DFT results

CrPbLiO4 (Imma, orthorhombic) by r2SCAN+U => largest spin moment within a sphere 2.44 μB, best other order less best altermagnet -13 meV per magnetic atom